{"formula": "3R-TaS2", "case": "+1% uniaxial strain along [1-100]", "xc": "r²SCAN+D3(BJ)", "density of states within about 0.2 eV of the Fermi level [states/eV per atom]": 0.754, "mean Fermi velocity [10⁵ m/s]": 2.666, "energy relative to the unstrained cell [meV/atom]": 1.100, "uniaxial stress, positive in tension [GPa]": 1.844}